Simulation summary

With r2SCAN+rVV10, we obtain for vacancy-ordered double perovskite Cs2TeI6 a F_vib including zero-point energy at 50 K of 8 meV per atom, a F_vib including zero-point energy at 100 K of -5 meV per atom, a F_vib including zero-point energy at 200 K of -47 meV per atom, a F_vib including zero-point energy at 298 K of -102 meV per atom, a F_vib including zero-point energy at 600 K of -315 meV per atom and a F_vib including zero-point energy at 1000 K of -657 meV per atom.
Calculations on Cr2Al4O9 (No. 165) with r2SCAN+U yield a maximum phonon frequency of 820 cm^-1, a mean phonon frequency of 474 cm^-1, a Debye characteristic temperature from the first moment of the phonon spectrum of 910 K, a largest phonon DOS gap of 0 cm^-1, a zero-point energy correction of 88.2 meV per atom and a heat capacity per unit mass at constant volume and 298 K of 0.688 J/g·K.
Calculations on electrons in C16H8Cl2Cu2N4O2 (No. 2) with HSE06 with spin–orbit coupling (remark: The electrons are so heavy that they may hop rather than move in bands, which the calculation assumes) yield a maximum S²σ/τ at room temperature of 2.9 ×10¹⁰ W/(m K² s), a maximum S²σ/τ at 600 K of 2.5 ×10¹⁰ W/(m K² s) and a maximum S²σ/τ at 900 K of 1.9 ×10¹⁰ W/(m K² s).
With PBEsol with spin–orbit coupling, we obtain for cubic Laves phase Pt2La a Tc (μ* = 0.10) of 0.00 K and a Tc (μ* = 0.16) of 0.00 K.
Calculations on ZnBeGe2As4 (No. 121) with r2SCAN meta-GGA yield a ΔHf of -0.22 eV atom⁻¹.
With r2SCAN meta-GGA, we obtain for Hg2CuBSe4 (No. 82) an average Cu vibrational frequency ωav of 118 cm^-1, an average Hg vibrational frequency ωav of 57 cm^-1, an average B vibrational frequency ωav of 503 cm^-1 and an average Se vibrational frequency ωav of 162 cm^-1.
Calculations on electrons in Ga2MgSiAs4 (No. 121) with r2SCAN with spin–orbit coupling yield a S (300 K, doping 1e+18 cm⁻³) of -314 μV/K, a S (300 K, doping 1e+19 cm⁻³) of -155 μV/K and a S (300 K, doping 1e+20 cm⁻³) of -50 μV/K.
Calculations on electrons in ZnBeSi2P4 (No. 82) with HSE06 with spin–orbit coupling yield a S (900 K, doping 1e+18 cm⁻³) of -648 μV/K, a S (900 K, doping 1e+19 cm⁻³) of -450 μV/K, a S (900 K, doping 1e+20 cm⁻³) of -257 μV/K and a S (900 K, doping 1e+21 cm⁻³) of -100 μV/K.